First-principles data

At the PBEsol level, the Σ5 (310)[001] symmetric tilt coincidence-site-lattice boundary in CsCl-type NiAl with Ru occupying the Ni site (one solute atom per 0.78 nm²) (remark: not checked against measurements) shows a Rice-Wang change in work of separation per solute atom, solute at its most stable site on either fracture surface (negative if embrittling) of 0.14 eV. According to PBEsol on r²SCAN+rVV10 geometries, Sr3Ti2O7 in the Ruddlesden-Popper structure ((001) film clamped to the lattice of SrVO3, space group Ccce, the ideal Ruddlesden-Popper cell's axes a ≤ b) (remark: not checked against measurements) has an average Born effective charge of O along the a axis of -3.13 e, a mean oxygen dynamical effective charge along the b axis of -3.13 e and an average Born effective charge of O along the c axis of -2.75 e.